[DD-r²SCANH] C18H4Cl4N4S4 in P-1, at 0.5 GPa (remark: doubtful: the k-mesh, or the interpolation on it, may be too coarse): theoretical smallest valence-to-conduction band gap at the same k-point = 2.405 eV
[DFT-r2SCAN] rhombohedral Ni4Fe3 in R3, #146: magnetic moment per atom = 1.66 μ_B/atom
[DFT-PBEsol] V3As2 in P4/m, -3% biaxial strain in the (110) plane: electronic DOS in a window of about ±0.4 eV centered on the Fermi energy = 0.815 states/eV per atom, spin polarization near the Fermi level = 7.58 %, maximum spin magnetic moment on a single atom = 0.754 μB, average in-plane stress (σ_xx + σ_yy)/2 (tensile > 0) = -9.567 GPa
[HSE06+D3] triclinic C6H12S2 in P-1, #2, P = 1 GPa: cell length a = 4.410 Å, b lattice parameter = 9.091 Å, c lattice constant = 10.11 Å, crystallographic density D_x = 1.324 g/cc, average nearest-neighbor distance = 1.169 Å, smallest first-neighbour distance of sulfur = 1.634 Å
[DFT-PBEsol] monoclinic CuNi3Co4 in P2/m, #10, uniaxially strained by -2% along [010]: cell length a = 4.322 Å, b lattice parameter = 2.391 Å, c lattice constant = 8.153 Å, crystallographic density D_x = 9.495 g/cc, average nearest-neighbor distance = 2.391 Å, smallest first-neighbour distance of nickel = 2.391 Å
[r²SCAN+rVV10] MnCo2Al in Pm-3m: magnetic moment per atom = 1.15 μ_B/atom [observed: MnCo2Al (B2, Pm-3m): saturation moment per atom 0.72 μB (film, 298 K, Brillouin light scattering)]
[PET-OMat-S (machine-learned potential)] cubic FeRbCl3 in Pm-3m, #221, uniaxially strained by -1.5% along [001]: E_strain = 0.551 meV/atom, uniaxial stress (tension positive) = -0.486 GPa
[MS0] Ti5CoSi2 in P-4m2: electronic DOS in a window of about ±0.2 eV centered on the Fermi energy = 1.260 states/eV per atom
[AK13] SnCdP2 chalcopyrite, applied [110]–[001] shear of +3.6%: electron effective mass m* = 0.14 m₀ [observed: unstrained SnCdP2 (chalcopyrite, I-42d): electron mass 0.036 m_e (300 K)]
[SCAN+rVV10] Rb8SeSTe2 in P2/m (remark: doubtful: it includes the strain energy of another functional's geometry): E_f = -1.18 eV per atom
[DFT-PBEsol] tetragonal IrFe3 in P4/mmm, #123, +3.6% (001) biaxial strain: lattice strain Δd/d_0 of the (001) planes = -4.274 %
[DFT-PBEsol] Zr in Fm-3m (remark: doubtful): average nearest-neighbor distance = 3.159 Å, ⟨d⟩ from the Zr site to its 12 NNs = 3.159 Å
[DFT-PBEsol] semseyite (Pb9Sb8S21) (remark: without LO-TO splitting): highest optical phonon frequency at Γ = 330 cm⁻¹
[DFT (LDA)] Nb2WVS8 in Pmm2: theoretical band-gap energy = 0.00 eV
[PET-OMAD-S (machine-learned potential)] orthorhombic Al2Ga5N7 in Imm2, #44, Imm2 ordered phase, 29% dissimilar pairs: E_f = -0.85 eV per atom
[PET-OMat-S (machine-learned potential)] Zr8Ru3Pd in P4/mmm: C44 = 51.26 GPa, Hill-averaged Poisson ratio = 0.318, longitudinal wave velocity of the polycrystalline aggregate = 4.956 km s⁻¹, aggregate shear-wave velocity V_S = 2.563 km s⁻¹, Debye temperature Θ_D from the average sound velocity = 317.7 K
[SevenNet-l3i5 (machine-learned potential)] Ti3Ag3Ni2 in R-3m: volume per atom = 15.8 Å³ per atom
[MACE-MPA-0 (machine-learned potential)] orthorhombic CoRu4Mo3 in Cmm2, #35: bulk elastic modulus = 248 GPa
[DFT-HSE06] K2RuCl6 in P-3m1: maximum spin magnetic moment on a single atom = 1.607 μB
[rev-vdW-DF2] rhombohedral TiOI2 in R3m, #160: C33 = 40.65 GPa, C44 = 7.10 GPa, Hill-averaged Poisson ratio = 0.338
[DFT-HSE06] rhombohedral LiNaGeTeO6 in R3, #146, -1% (0001) biaxial strain: cell length a = 5.007 Å, c lattice constant = 16.08 Å, crystallographic density D_x = 4.653 g/cc, average nearest-neighbor distance = 1.929 Å, smallest first-neighbour distance of lithium = 1.921 Å, distance from lithium to the furthest atom in its first coordination sphere = 1.921 Å
[DFT-r2SCAN] UAl3 in Pm-3m, +1.5% uniaxial strain along [001] (remark: not the ground state; doubtful; without LO-TO splitting): highest optical phonon frequency at Γ = 268 cm⁻¹
[HSE12] orthorhombic FeZr2Hf4As2 in Amm2, #38, uniaxially strained by -3% along [010]: theoretical band-gap energy = 0.00 eV
[DFT-PBEsol] triclinic Al6Zr3HfSc2 in P1, #1 (remark: doubtful: it relaxed to a cell whose proportions differ from the given one's by over 8%): E_f = -0.44 eV per atom
[PBEsol+DMFT] bcc Mo, uniaxially strained by -1.2% along [001]: maximum long-time d-shell magnetic moment in the paramagnetic phase = 0.000 μB, instantaneous d-shell moment (maximum over sites) = 1.748 μB, mass enhancement m*/m = 1.103
[WC] trigonal LiRbGeF6 in P312, #149, +3% (11-20) biaxial strain: strong optical absorption onset E_onset at 10 μm⁻¹ = 6.923 eV, spectral reflectance at 589 nm = 2.841 %, n at 589 nm = 1.405, extinction coefficient at 589 nm = 0.000, n at 193 nm = 1.605, extinction coefficient at 193 nm = 0.012
[r²SCAN+D3(BJ)] monoclinic C12H8AuN5O3 in C2, #5, +1.5% (001) biaxial strain, out-of-plane dimension fixed (remark: doubtful): harmonic mean of the directional hole effective masses = 2.510 m₀
[MACE-MPA-0 (machine-learned potential)] tetragonal GaRh2Mo in I4/mmm, #139: bulk elastic modulus = 244 GPa
[DFT-PBEsol] orthorhombic Ni3Cu5 in Cmmm, #65: electronic DOS in a window of about ±0.2 eV centered on the Fermi energy = 0.889 states/eV per atom
[DFT-PBEsol] Ga3Al4P6As in R3m: theoretical smallest valence-to-conduction band gap at the same k-point = 1.470 eV
[DFT-HSE06] monoclinic Ga2Y3SiGe in Cm, #8: wavenumber of the lowest-lying optical phonon at the Brillouin zone centre (negative if imaginary) = 73.33 cm⁻¹
[DFT (LDA)] Ti2TaSe2Te4 in P3m1: electronic DOS in a window of about ±0.2 eV centered on the Fermi energy = 0.806 states/eV per atom